formula & symmetry & case & theory & remark & result \\
\hline
TiNbFe4 & F-43m & - & mBEEF & doubtful & density of states within about 0.4 eV of the Fermi level 0.895 states/eV per atom; spin polarisation near the Fermi level -22.83 %; largest spin moment on one atom 2.274 μB \\
Mg2MnBr6 & P-31m & - & LAK & doubtful: it includes the strain energy of another functional's geometry & formation energy -1.71 eV/atom \\
Ir21AlCd2 & Immm & - & PET-MAD-S 1.6 (machine-learned potential) & - & formation energy 0.02 eV/atom \\
Mg$_2$MnCl$_6$ & - & neutral point defect Mg$_\text{Cl}$ (next to 2 Mg and 1 Mn) in a sheet, simulation box of 27 atoms & hybrid DFT (HSE06) & - & calculated widest gap near the Fermi level 1.922 eV; calculated gap between filled and empty levels 1.289 eV; net spin moment of the cell 16 μB; largest spin moment on one atom 4.712 μB \\